Crystal; Symmetry; System; Theory; Remark; Defect formation energy [eV]
Ti2Zr2MoC5; R3m; neutral Ti on the Zr site (site 1 of 2), 40-atom cell, μi = μi(pure element); AM05; doubtful: it includes the strain energy of another functional's geometry; 0.20
In7AlP7As; Pm; neutral P vacancy (site 3 of 7), 32-atom cell, μi = μi(pure element); LDA; doubtful: it includes the strain energy of another functional's geometry; 2.69